Relaxed structures from a DFT study of these cases:
- Ir in place of one Ti atom in the top plane of the Si/Ti-terminated C54-TiSi2(131) surface; axes a < b < c
- Ir in place of one Ti atom 0.6 Å below the Si/Ti-terminated C54-TiSi2(131) surface; axes a < b < c
- Ir in place of one Ti atom 2.8 Å below the Si/Ti-terminated C54-TiSi2(131) surface; axes a < b < c
- Ir in place of one Ti atom 4.6 Å below the Si/Ti-terminated C54-TiSi2(131) surface; axes a < b < c

They can include metastable forms, forms that only their symmetry keeps from distorting, and reference structures, such as a clean host or a free molecule. Many lattices were held, and may come from another functional. Learned potentials proposed many of the starting structures, and made any amorphous part.

A slab (1 Ir, 40 Si and 19 Ti atoms), relaxed in rev-vdW-DF2 with the first 18 atoms held:
60
Lattice="8.3057 0 0 -4.139 8.8658 0 0 0 23.3" pbc="T T F"
Si -1.577 3.965 5.5
Si 1.216 3.954 5.54
Ti 3.972 3.96 5.52
Ti -2.25 8.393 5.52
Si 0.507 8.398 5.5
Si 3.299 8.387 5.54
Si 0.493 1.588 6.075
Si 3.285 1.577 6.115
Ti 6.042 1.582 6.095
Ti -0.18 6.015 6.095
Si 2.576 6.021 6.075
Si 5.368 6.01 6.115
Ti -0.194 3.316 7.821
Si 2.562 3.321 7.801
Si 5.355 3.31 7.841
Si -0.868 7.743 7.841
Ti 1.889 7.749 7.821
Si 4.646 7.754 7.801
Si 4.607 0.956 8.324
Si -1.615 5.389 8.326
Ti 1.864 0.941 8.366
Si 7.421 0.932 8.382
Si 1.2 5.366 8.382
Ti 3.951 5.371 8.365
Si 1.178 2.668 10.132
Ti 3.956 2.673 10.113
Si 6.708 2.669 10.097
Ti -2.27 7.105 10.115
Si 0.474 7.097 10.075
Si 3.269 7.091 10.125
Si 0.477 0.316 10.655
Si 3.245 0.306 10.679
Ti 6.004 0.289 10.69
Ti -0.217 4.73 10.691
Si 2.557 4.726 10.663
Si 5.339 4.731 10.707
Ti -0.214 2.044 12.443
Si 2.528 2.048 12.386
Ti 1.855 6.45 12.385
Si 4.63 6.473 12.42
Si 5.355 2.023 12.469
Si -0.868 6.436 12.478
Si 0.409 8.539 12.895
Si 3.322 8.509 12.912
Si -1.647 4.101 12.976
Ti 3.922 4.097 12.982
Ti -2.282 8.538 13.008
Si 1.209 4.074 13.06
Ti 3.916 1.432 14.662
Si 6.588 1.391 14.651
Ti -2.278 5.881 14.71
Si 0.372 5.859 14.717
Si 1.169 1.388 14.772
Si 3.331 5.821 14.788
Ir 1.913 7.836 14.827
Ti -0.267 3.441 15.243
Si 2.476 3.539 15.296
Si 5.266 3.535 15.303
Si -0.799 7.95 15.312
Si 4.497 7.941 15.281

A slab (1 Ir, 40 Si and 19 Ti atoms), relaxed in rev-vdW-DF2 with the first 18 atoms held:
60
Lattice="8.3057 0 0 -4.139 8.8658 0 0 0 23.3" pbc="T T F"
Si -1.577 3.965 5.5
Si 1.216 3.954 5.54
Ti 3.972 3.96 5.52
Ti -2.25 8.393 5.52
Si 0.507 8.398 5.5
Si 3.299 8.387 5.54
Si 0.493 1.588 6.075
Si 3.285 1.577 6.115
Ti 6.042 1.582 6.095
Ti -0.18 6.015 6.095
Si 2.576 6.021 6.075
Si 5.368 6.01 6.115
Ti -0.194 3.316 7.821
Si 2.562 3.321 7.801
Si 5.355 3.31 7.841
Si -0.868 7.743 7.841
Ti 1.889 7.749 7.821
Si 4.646 7.754 7.801
Si 4.608 0.956 8.323
Si -1.611 5.393 8.317
Ti 1.864 0.942 8.369
Si 7.425 0.926 8.379
Si 1.198 5.363 8.371
Ti 3.949 5.373 8.361
Si 1.18 2.662 10.137
Ti 3.952 2.669 10.111
Si 6.708 2.656 10.083
Ti -2.275 7.112 10.108
Si 0.494 7.098 10.074
Si 3.262 7.1 10.116
Si 2.541 4.732 10.645
Si 0.466 0.315 10.677
Si 3.256 0.301 10.684
Ti 6.012 0.286 10.708
Ti -0.219 4.726 10.68
Si 5.344 4.723 10.678
Si 4.61 6.471 12.323
Si 2.548 2.017 12.39
Ti 1.884 6.441 12.441
Si -0.854 6.485 12.359
Ti -0.215 2.021 12.473
Si 5.341 1.993 12.488
Si -1.647 4.09 12.827
Ti 3.913 4.08 12.912
Si 1.203 4.046 13.023
Ti -2.295 8.517 12.984
Si 0.45 8.487 12.98
Si 3.323 8.48 13.09
Ir -2.265 5.862 14.432
Si 1.244 1.396 14.738
Ti 3.937 1.397 14.682
Si 6.576 1.408 14.692
Si 0.392 5.806 14.691
Si 3.29 5.789 14.698
Ti -0.277 3.452 15.212
Si 5.285 3.615 15.229
Ti 1.846 7.802 15.209
Si 2.57 3.49 15.288
Si -0.898 7.842 15.274
Si 4.589 7.867 15.268

A slab (1 Ir, 40 Si and 19 Ti atoms), relaxed in rev-vdW-DF2 with the first 18 atoms held:
60
Lattice="8.3057 0 0 -4.139 8.8658 0 0 0 23.3" pbc="T T F"
Si -1.577 3.965 5.5
Si 1.216 3.954 5.54
Ti 3.972 3.96 5.52
Ti -2.25 8.393 5.52
Si 0.507 8.398 5.5
Si 3.299 8.387 5.54
Si 0.493 1.588 6.075
Si 3.285 1.577 6.115
Ti 6.042 1.582 6.095
Ti -0.18 6.015 6.095
Si 2.576 6.021 6.075
Si 5.368 6.01 6.115
Ti -0.194 3.316 7.821
Si 2.562 3.321 7.801
Si 5.355 3.31 7.841
Si -0.868 7.743 7.841
Ti 1.889 7.749 7.821
Si 4.646 7.754 7.801
Si 4.605 0.966 8.317
Si -1.614 5.383 8.319
Ti 1.863 0.937 8.372
Si 7.423 0.937 8.377
Si 1.213 5.355 8.387
Ti 3.945 5.376 8.381
Si 0.473 7.108 10.049
Ti 3.955 2.663 10.129
Si 6.715 2.662 10.094
Ti -2.264 7.095 10.109
Si 3.299 7.129 10.088
Si 1.186 2.653 10.152
Si 2.534 4.737 10.579
Si 0.466 0.293 10.684
Si 3.275 0.288 10.716
Ti 6.006 0.301 10.656
Ti -0.212 4.723 10.662
Si 5.33 4.72 10.672
Ir 1.932 6.499 12.227
Ti -0.209 2.04 12.435
Si 2.504 2.042 12.379
Si 5.341 1.981 12.444
Si -0.9 6.39 12.442
Si 4.661 6.423 12.393
Si 0.446 8.44 12.91
Si -1.626 4.061 12.958
Ti 3.92 4.073 12.956
Ti -2.269 8.461 12.98
Si 3.333 8.454 13.075
Si 1.228 4.177 13.151
Ti 3.948 1.359 14.637
Si 1.245 1.377 14.675
Si 6.558 1.393 14.654
Ti -2.262 5.795 14.666
Si 3.417 5.735 14.892
Si 0.364 5.782 15.135
Ti -0.276 3.406 15.197
Ti 1.866 7.815 15.16
Si -0.82 7.851 15.213
Si 4.554 7.865 15.225
Si 2.492 3.48 15.278
Si 5.182 3.527 15.292

A slab (1 Ir, 40 Si and 19 Ti atoms), relaxed in rev-vdW-DF2 with the first 18 atoms held:
60
Lattice="8.3057 0 0 -4.139 8.8658 0 0 0 23.3" pbc="T T F"
Si -1.577 3.965 5.5
Si 1.216 3.954 5.54
Ti 3.972 3.96 5.52
Ti -2.25 8.393 5.52
Si 0.507 8.398 5.5
Si 3.299 8.387 5.54
Si 0.493 1.588 6.075
Si 3.285 1.577 6.115
Ti 6.042 1.582 6.095
Ti -0.18 6.015 6.095
Si 2.576 6.021 6.075
Si 5.368 6.01 6.115
Ti -0.194 3.316 7.821
Si 2.562 3.321 7.801
Si 5.355 3.31 7.841
Si -0.868 7.743 7.841
Ti 1.889 7.749 7.821
Si 4.646 7.754 7.801
Si 4.574 0.961 8.243
Si 7.452 0.922 8.291
Si -1.622 5.392 8.313
Ti 1.87 0.938 8.379
Si 1.207 5.368 8.38
Ti 3.946 5.379 8.37
Si 6.698 2.648 10.01
Si 1.179 2.665 10.128
Ti 3.966 2.683 10.083
Ti -2.257 7.144 10.103
Si 0.452 7.131 10.052
Si 3.331 7.112 10.194
Si 0.51 0.322 10.698
Si 3.241 0.327 10.683
Ir 6.017 0.278 10.663
Ti -0.187 4.714 10.683
Si 5.38 4.729 10.688
Si 2.55 4.751 10.663
Si 2.597 2.035 12.396
Si -0.835 6.436 12.426
Si 4.654 6.472 12.355
Si 5.419 1.947 12.483
Ti -0.16 2 12.49
Ti 1.943 6.449 12.469
Si -1.601 4.058 12.901
Ti 3.974 4.079 12.917
Si 1.244 4.059 13.04
Si 0.479 8.448 12.974
Ti -2.243 8.53 12.975
Si 3.434 8.445 13.241
Ti 3.994 1.359 14.598
Si 6.611 1.413 14.647
Ti -2.222 5.806 14.641
Si 0.405 5.832 14.669
Si 1.291 1.366 14.806
Si 3.405 5.79 14.751
Ti -0.229 3.416 15.201
Si 2.594 3.464 15.222
Si 5.266 3.497 15.244
Ti 1.868 7.831 15.221
Si -0.915 7.929 15.274
Si -3.643 7.88 15.365
